| formula | space group | theory | heat of formation [eV/atom] |
|---|---|---|---|
| rhombohedral La2Ni9Zn8 | No. 166 | r2SCAN meta-GGA | -0.31 |
| tetragonal Ba8RuSi | No. 129 | r2SCAN meta-GGA | -0.20 |
| AlSe | P63/mmc | r2SCAN+rVV10 | -0.82 |
| cubic LiMnPdSi | No. 216 | r2SCAN meta-GGA | -0.45 |